Calculated properties

1. ScV₀.₅P₀.₅O₄ (I4₁/amd), chemically disordered alloy: HSE conduction band edge near k = (0, 0, 0.16) relative to the VBM 4.61 eV, bandgap to the lowest conduction state at the zone-edge wave vector (0.5, 0.5, 0) 5.05 eV, conduction band edge near k = (0.57, 0.43, 0.43) relative to the VBM 5.07 eV
2. Ga0.25In0.75TaO4 (P2/c), random alloy: HSE conduction band edge near k = (0.29, 0.49, 0.35) relative to the VBM 5.52 eV, bandgap to the lowest conduction state at the zone-edge wave vector (0, 0.5, 0) 5.61 eV, energy gap to the conduction band edge at the Γ point 5.76 eV
3. In₀.₃₅Sc₀.₆₅TaO₄ (P2/c), chemically disordered alloy: HSE conduction band edge near k = (0.12, 0, −0.36) relative to the VBM 5.78 eV, conduction band edge near k = (0.05, 0.5, −0.34) relative to the VBM 5.96 eV, conduction band edge near k = (0.27, 0.5, −0.36) relative to the VBM 5.97 eV, conduction band edge near k = (0.36, 0, 0.39) relative to the VBM 6.04 eV, bandgap to the lowest conduction state at the zone-edge wave vector (0, 0.5, 0) 6.04 eV, conduction band edge near k = (0.33, 0, −0.26) relative to the VBM 6.07 eV
4. Sr₀.₅Ca₀.₅Ta₂O₆ (Pnma), chemically disordered alloy: HSE conduction band edge near k = (0, 0.25, 0) relative to the VBM 5.26 eV
5. W₀.₃₈₁Mo₀.₆₁₉S₂ (P6₃/mmc), chemically disordered alloy: HSE conduction band edge near k = (0.17, 0.17, 0) relative to the VBM 1.52 eV
6. GeSe1.5S0.5 (I-42d), random alloy: HSE conduction band edge near k = (0.23, 0, 1) relative to the VBM 2.71 eV, bandgap to the lowest conduction state at the zone-edge wave vector (0.5, 0.5, 0) 2.88 eV
7. GeS0.75Se0.25 (Pnma), random alloy: HSE conduction band edge near k = (0, 0.36, 0) relative to the VBM 1.61 eV, conduction band edge near k = (0, 0.48, 0.09) relative to the VBM 1.67 eV, conduction band edge near k = (0, 0.38, 0.22) relative to the VBM 1.71 eV
8. In₀.₇₅Dy₀.₂₅TaO₄ (P2/c), chemically disordered alloy: HSE (remark: 4f levels left out) bandgap to the lowest conduction state at the zone-edge wave vector (0, 0.5, 0) 5.57 eV, conduction band edge near k = (0.27, 0.5, −0.36) relative to the VBM 5.67 eV, energy gap to the conduction band edge at the Γ point 5.69 eV
9. HgS0.238Te0.762 (P3221), random alloy: HSE E_c(M) − E_VBM 1.36 eV
10. Ga1.75Al0.25Se3 (Cc), random alloy: HSE conduction band edge near k = (0.36, 1, −0.37) relative to the VBM 2.48 eV, bandgap to the lowest conduction state at the zone-edge wave vector (0.5, 0.5, −0.5) 2.60 eV
11. Y₀.₅Sc₀.₅VO₄ (I4₁/a), chemically disordered alloy: HSE conduction band edge near k = (0.55, 0.38, 0) relative to the VBM 4.23 eV, conduction band edge near k = (0.01, 0.27, 1) relative to the VBM 4.40 eV
12. (Bi₀.₆₂₅As₀.₃₇₅)₂S₃ (Pnma), chemically disordered alloy: HSE bandgap to the lowest conduction state at the zone-edge wave vector (0.5, 0, 0.5) 2.18 eV, conduction band edge near k = (0, 0.26, 0) relative to the VBM 2.28 eV
13. Ca₀.₂₅Sr₀.₇₅MoO₄ (I4₁/a), chemically disordered alloy: HSE conduction band edge near k = (0.35, 0.54, 0) relative to the VBM 5.47 eV
14. ZrGe0.5Si0.5O4 (I41/a), random alloy: HSE conduction band edge near k = (0.39, 0.39, 0.89) relative to the VBM 6.02 eV, conduction band edge near k = (0, 0, 0.64) relative to the VBM 6.13 eV
15. Mo₀.₁₁₁W₀.₈₈₉Se₂ (P6₃/mmc), chemically disordered alloy: HSE K-point conduction-band edge measured from the valence-band top 1.71 eV
16. ZrS1.744O0.256 (P-3m1), random alloy: HSE E_c(M) − E_VBM 2.12 eV, conduction band edge near k = (0, 0.35, 0.33) relative to the VBM 2.16 eV, conduction band edge near k = (0, 0.26, 0.2) relative to the VBM 2.41 eV